Calculations on MnFe₂Pt₄Ni₅ intermetallic in Pmm2, orthorhombic with r²SCAN yield a N(E) within ~0.4 eV of E_F of 0.521 states/eV per atom, a spin polarisation in the vicinity of the Fermi level of -39.70 % and a maximum site-projected spin moment of 3.655 μ_B.
Calculations on NbSi₅C₃Ge₃ in P3m1, trigonal with LDA (VWN) yield a N(E) within ~0.4 eV of E_F of 0.307 states/eV per atom.
Calculations on W2RuFe3 in Ama2 (-1% biaxial strain in the (010) plane) with PBEsol yield a N(E) within ~0.4 eV of E_F of 1.164 states/eV per atom, a spin polarisation in the vicinity of the Fermi level of 5.98 %, a maximum site-projected spin moment of 1.185 μ_B, a strain energy of 4.511 meV per atom and a direction-averaged in-plane stress σ_ip (positive for tension) of -5.562 GPa.
Calculations on CuO (copper oxide) in P6₃/mmc, hexagonal with PBE (remark: doubtful) yield a N(E) within ~0.4 eV of E_F of 0.941 states/eV per atom.
With PBEsol, we obtain for LiAgFeNi₃O₈ in R3m, rhombohedral a N(E) within ~0.4 eV of E_F of 0.487 states/eV per atom, a spin polarisation in the vicinity of the Fermi level of -60.32 % and a maximum site-projected spin moment of 1.361 μ_B.
With LDA, we obtain for Sc₄Co₇Ge₆ (scandium cobalt germanide) in Im3̄m, cubic (under uniaxial strain of +1.6% in the [111] direction, other dimensions fixed) a N(E) within ~0.4 eV of E_F of 0.602 states/eV per atom, a strain energy of 3.327 meV per atom and a σ (uniaxial, tension positive) of 4.898 GPa.
Calculations on TiSn₃S₈ (titanium tin sulfide) in Pm, monoclinic (biaxially strained by +0.8% in the (001) plane) with vdW-DF-cx yield a N(E) within ~0.4 eV of E_F of 0.135 states/eV per atom.
As measured, Fe0.5Ni0.5 (alloy, Fm-3m) has an ordered moment of 2.54 μB (single crystal, for Fe, 300 K, disordered, neutron scattering). With PBE, we obtain for NiFe in Pmmn a N(E) within ~0.4 eV of E_F of 0.999 states/eV per atom, a spin polarisation in the vicinity of the Fermi level of -40.61 % and a maximum site-projected spin moment of 2.527 μ_B.
Calculations on W₂MoVS₈ (tungsten molybdenum vanadium sulfide) in Pmm2, orthorhombic with PBE+rVV10L yield a N(E) within ~0.4 eV of E_F of 0.237 states/eV per atom.
With PBE, we obtain for HfW₂TiO₈ (hafnium tungsten titanium oxide) in P2/m, monoclinic (biaxially strained by -2.4% in the (001) plane) a N(E) within ~0.4 eV of E_F of 0.490 states/eV per atom.
With PBEsol, we obtain for PbSiGe₂ in P3m1, trigonal (using the SnSiGe₂ cell parameters) a N(E) within ~0.4 eV of E_F of 0.145 states/eV per atom.
Calculations on WTi3O8 in Cmmm with PBE (remark: doubtful) yield a N(E) within ~0.4 eV of E_F of 0.498 states/eV per atom and a spin polarisation in the vicinity of the Fermi level of 17.05 %.